bare Si0.5Ge0.5(100), with buckled dimers (p(2×2)), Si atom (in Cl5Si2; bonded to 2 Cl and Si, and to Ge of the surface) of reacted Si2Cl6 (split into Cl5Si2 (on Ge) and Cl (on Si)), coverage 0.82 per nm²; r²SCAN+rVV10 (remark: one random arrangement of the alloy; other products may be lower); shortest Si-Cl bond distance: 2.05 angstrom; longest Si-Cl bond distance: 2.07 angstrom; Si–Si bond length: 2.35 angstrom; d(Si–Ge_surf): 2.36 angstrom; height above the topmost non-hydrogen atom of the adsorbate-free surface: 1.7 angstrom
unpassivated diamond (100) 2×1 with symmetric dimers, Si atom (in Cl3Si; bonded to 3 Cl, and to C of the surface) of reacted SiCl4 (split into Cl3Si (on C) and Cl (on C)), adsorption density 0.99 nm⁻²; r²SCAN+rVV10 (remark: other products may be lower); shortest Si-Cl bond distance: 2.03 angstrom; longest Si-Cl bond distance: 2.04 angstrom; d(Si–C_surf): 1.95 angstrom; height above the topmost non-hydrogen atom of the adsorbate-free surface: 2.0 angstrom